crystal, symmetry, system, theory, result
MoTa2C3, C2/m, uniaxial strain ∥ [001]: -1.5%, DFT (PBEsol), theoretical band gap Eg 0.00 eV
TiNbSnSrO6, F-43m, +1.5% (001) biaxial strain, WC, DOS near EF (about ±0.2 eV) 0.271 states/eV per atom